Calculated properties

compound  space group  system  functional  result
VWHf2O8  Cmmm  +1% biaxial strain in the (100) plane  CHGNet 0.3.0 (machine-learned potential)  strain energy Es 2.710 meV atom⁻¹; mean in-plane normal stress in the tension-positive convention 3.561 GPa
Zn2EuGe2  P4/nmm  +1.5% biaxial strain in the (110) plane  PET-OMat-S (machine-learned potential)  strain energy Es 3.095 meV atom⁻¹; mean in-plane normal stress in the tension-positive convention 1.616 GPa
Mo3WO12  -  atomically thin sheet, +2% uniaxial strain in its plane, at right angles to a shortest lattice vector, other dimensions held  PET-OMat-S (machine-learned potential)  strain energy Es 4.128 meV atom⁻¹; σ2D (uniaxial, tensile positive) 3.675 N/m
B2 NiAl  Pm-3m  -2.4% uniaxial strain along [001], other dimensions held  PET-OMat-S (machine-learned potential)  strain energy Es 4.602 meV atom⁻¹; uniaxial stress σ (positive in tension) -5.342 GPa
LaSO  Cmce  -1.5% biaxial strain in the (001) plane  PBEsol  strain energy Es 4.625 meV atom⁻¹; mean in-plane normal stress in the tension-positive convention -2.637 GPa
PbFCl-type BaFI  -  -2.25% uniaxial strain along [110], other dimensions held  r2SCAN  strain energy Es 3.220 meV atom⁻¹; uniaxial stress σ (positive in tension) -1.614 GPa
Cu3K3As2  R-3m  +3% biaxial strain in the (0001) plane, other dimensions held  r2SCAN  strain energy Es 6.828 meV atom⁻¹; mean in-plane normal stress in the tension-positive convention 1.516 GPa
Al2LuLaO6  Pmma  -2.4% biaxial strain in the (010) plane  SevenNet-0 (machine-learned potential)  strain energy Es 15.72 meV atom⁻¹; mean in-plane normal stress in the tension-positive convention -10.18 GPa